YScInN3 (P3m1), (11-20) surface, 8.3 Å film / r2SCAN / electron affinity 2.54 eV
KYS2 (R-3m), (11-20) surface, 6.1 Å film / revPBE / electron affinity 2.29 eV
Si2CGe (P3m1, trigonal), (11-20) surface plane, t_film = 6.9 Å / optB88-vdW / electron affinity 4.49 eV
ordered Ga0.2Al0.8P (I-4m2, tetragonal), (100) surface plane, t_film = 7.8 Å / PBE / electron affinity 4.29 eV
wurtzite HgTe, (10-10) surface plane, t_film = 16.0 Å / PBE+D3(BJ) / electron affinity 4.59 eV; vs measured: HgTe (F-43m): electron affinity = 5.5 eV
CuPt-ordered GaP0.5As0.5, (11-20) surface plane, t_film = 5.8 Å / LDA / electron affinity 5.21 eV
Ge5SSe2Te2 (Cm, monoclinic), (010) surface plane, t_film = 8.0 Å / HSEsol / electron affinity 3.98 eV
ScGeBiTe4, neutral Bi-on-Sc antisite in a sheet, 28-atom cell / PBEsol (remark: doubtful) / electron affinity 4.67 eV
HfO2, slab cut parallel to the (100) plane, thickness ~8 Å, S replacing the outermost O atoms / PBEsol / electron affinity 5.06 eV
KYF4 (R-3m), (11-20) surface, 5.9 Å film / HSE06@PBE / electron affinity 1.28 eV
InGaAlAs3, slab cut parallel to the (010) plane, ~10 Å thick ({100} of the parent tetragonal lattice), outermost As replaced by Sb / PBE / electron affinity 4.07 eV
ordered In0.4Ga0.6As (R3m, rhombohedral), (11-20) surface plane, t_film = 4.1 Å / PBEsol / electron affinity 3.70 eV
WSSe, neutral S antisite on the Se site in a sheet, 36-atom host supercell / PBE (remark: doubtful) / electron affinity 3.43 eV
2H-GaP, (11-20) surface plane, t_film = 7.7 Å / PBEsol / electron affinity 3.88 eV; vs measured: GaP (F-43m): electron affinity = 3.61 eV
BiSbSe3 (R3m), sheet, 1 layer / r²SCAN+D3(BJ) (remark: doubtful) / electron affinity 4.87 eV
BN, Si substituting for B in a sheet, 6.25% Si / r2SCAN (remark: doubtful) / electron affinity 2.38 eV
orthorhombic LaGaO3 (Pnma, orthorhombic), (001) surface plane, t_film = 11.0 Å / PBE+D3 / electron affinity 3.59 eV
ordered GeS0.5Se0.5, atomically thin sheet / PBEsol / electron affinity 3.38 eV
KLuS2 (R-3m, rhombohedral), (11-20) surface plane, t_film = 4.0 Å / HSE06@PBE / electron affinity 2.08 eV
Bi2InSbTe6 (Pm, monoclinic), atomically thin sheet, layer count 1 / PBE+D3(BJ) (remark: doubtful) / electron affinity 4.71 eV
Al4P2AsSb (R3m, rhombohedral), (11-20) surface plane, t_film = 10.0 Å / PBE+D3(BJ) / electron affinity 4.61 eV
ordered Hg0.8Zn0.2Te (I-4m2, tetragonal), (100) surface plane, t_film = 9.3 Å / LDA / electron affinity 4.43 eV
α-Ga2O3 (R-3c), (0001) surface, 9.1 Å film / PBE0@PBE / electron affinity 3.56 eV; vs measured: Ga2O3 (C2/m): electron affinity = 4 eV
AgCuS (Pnma, orthorhombic), (010) surface plane, t_film = 4.0 Å / PBEsol / electron affinity 3.02 eV